Computed values

| formula | space group | lab value | method | remark | net spin moment [Bohr magnetons per atom] |
|---|---|---|---|---|---|
| ZrNiAl | #189 | - | r2SCAN meta-GGA | - | 0.00 |
| Tl$_{2}$HfS$_{3}$ | #11 | - | r2SCAN meta-GGA | - | 0.00 |
| perovskite cesium calcium hydride | - | - | r2SCAN meta-GGA | - | 0.00 |
| CaF2 | Fm-3m | - | r2SCAN meta-GGA | - | 0.00 |
| Sr$_{3}$Ni$_{2}$O$_{5}$ | #71 | - | r²SCAN+U | - | 0.00 |
| AgZn2InTe4 | I-4 | - | r²SCAN+rVV10 | - | 0.00 |
| Ba$_{2}$O(OH)$_{2}$ | #12 | - | r2SCAN meta-GGA | - | 0.00 |
| GaIr2O6 | P42/mnm | - | r2SCAN meta-GGA | the magnetic order is undecided | 0.00 |
| Ba$_{5}$Ti$_{4}$MoO$_{15}$ | #65 | - | r²SCAN+U | - | 0.00 |
| Ba3V4O13 | C2/c | - | r²SCAN+U | - | 0.00 |
| Ca$_{7}$Sb$_{3}$N$_{2}$ | #139 | - | r²SCAN+rVV10 | - | 0.00 |
| GaSiAs | #44 | - | r²SCAN+rVV10 | - | 0.00 |
| tetragonal hafnium oxide | - | - | r²SCAN+rVV10 | - | 0.00 |
| Ti$_{3}$Pd$_{2}$ | #123 | - | r2SCAN meta-GGA | the magnetic order is undecided | 0.10 |
| SmYS$_{2}$ | #166 | - | r2SCAN meta-GGA | 4f moments left out | 0.00 |
| zincochromite (zinc chromite) | - | - | HSE06 hybrid DFT | - | 0.00 |
| Ba$_{3}$VO$_{6}$ | #2 | - | r2SCAN meta-GGA | - | 0.06 |
| Hf$_{5}$NbC$_{6}$ | #12 | - | r2SCAN meta-GGA | - | 0.00 |
| Ba$_{2}$ZnAs$_{2}$ | #72 | - | r2SCAN meta-GGA | - | 0.00 |
| BaMg$_{2}$P$_{2}$ | #164 | - | r²SCAN+rVV10 | - | 0.00 |
| Ca$_{3}$Si$_{4}$P$_{6}$ | #11 | - | r2SCAN meta-GGA | - | 0.00 |
| BaZrTe$_{3}$ | #62 | - | r2SCAN meta-GGA | - | 0.00 |
| Th$_{3}$AsN$_{3}$ | #160 | - | r2SCAN meta-GGA | - | 0.00 |
| half-Heusler ScNiSb | - | - | r2SCAN meta-GGA | - | 0.00 |
| PbSe$_{3}$ | #11 | - | r²SCAN+rVV10 | - | 0.00 |
| ordered CuTe$_{0.5}$S$_{0.5}$ | #29 | - | r2SCAN meta-GGA | - | 0.00 |
| KLiZnS$_{2}$ | #119 | - | r2SCAN meta-GGA | - | 0.00 |
| tetragonal spinel copper chromite | - | saturation moment per atom = 0.071 μB (tetragonally distorted normal spinel, approximate value) | HSE06 hybrid DFT | - | 0.00 |
| perovskite potassium vanadium trifluoride | #221 | - | r²SCAN+U | - | 0.00 |
| tau-boride Mo$_{2}$Co$_{21}$B$_{6}$ | - | - | r2SCAN meta-GGA | - | 0.86 |
| sodium tetratitanate | #12 | - | r²SCAN+U | - | 0.00 |
| magnesium nitride | #224 | - | r2SCAN meta-GGA | - | 0.00 |